## gaseous AsH2(SiMe3), name: (trimethylsilyl)arsine
ωB97X-D3(BJ) results
energy of zero-point vibrations: 3.480 eV